Calculated properties

monoclinic ordered Sn$_{0.25}$Ge$_{0.5}$Si$_{0.25}$O$_{2}$ (P2/m, monoclinic) | DFT (r2SCAN) | mean bond length at the Ge site for 6-fold coordination 1.895 Å | mean bond length at the Sn site for 6-fold coordination 2.022 Å
monoclinic ordered Pd$_{2}$NiSi$_{3.5}$Ge$_{0.5}$ (Cm, monoclinic) | DFT (r2SCAN) | mean bond length at the Ge site for 6-fold coordination 2.585 Å | mean bond length at the Si site for 6-fold coordination 2.482 Å
Pd3NiSi3Ge (Pm) | DFT (r2SCAN) | mean bond length at the Ge site for 6-fold coordination 2.539 Å | mean bond length at the Si site for 6-fold coordination 2.476 Å